Computed values

According to rev-vdW-DF2//r²SCAN+rVV10, the etch step H2O2(g) → OH (on the site's neighbour Si) + OH (on the site's own Si), with the surface's Si-Si parted (the first reaction of H2O2 near the Si-O back bond of (*O)2(*SiH)SiH; O inserted in two of its back bonds) on H-terminated Si(100)-(2×1) (one H per dimer atom) (1.18 nm² surface cell) (remark: r2SCAN+rVV10 missed its lab check on barriers; another bond may react more easily) has an activation barrier (from the adsorbed state) of 0.32 eV, a transition-state energy (relative to the separated reactants) of 0.02 eV, a reverse barrier of 5.71 eV and an overall barrier (largest rise from any state to a later one) of 0.32 eV.